First-principles data

Crystal & Method & Total energy change from the initial state [eV] \\
\hline
Si: the Si(001) surface with 1 B, 1 Cl and 3 H added, and 1 Si removed, structure 528df9 & PBEsol & -0.27 \\
HfO2: monoclinic HfO2 with 1 F, 3 O and 1 Si added, and 1 Hf removed, in charge state −1, structure 4cc782 & PBEsol & 0.58 \\